| compound | theory | remark | result |
|---|---|---|---|
| Si₂H₆* on tetragonal MoSi₂(110) (Mo/Si termination) | rev-vdW-DF2 | an adsorbate has partly split | change in zero-point energy upon adsorption -0.01 eV; adsorbate net charge from Bader charge analysis -0.47 e; work-function difference between the surface with and without the adsorbate, one adsorbate per 1.25 nm² 0.10 eV; largest harmonic frequency of the adsorbed species 2119 1/cm |
| CH₃NCH₂ adsorbed on the Mo (110) facet | rev-vdW-DF2 | - | change in zero-point energy upon adsorption 0 eV; adsorbate net charge from Bader charge analysis -0.87 e; work-function difference between the surface with and without the adsorbate, one adsorbate per 1.12 nm² -0.53 eV; largest harmonic frequency of the adsorbed species 2995 1/cm |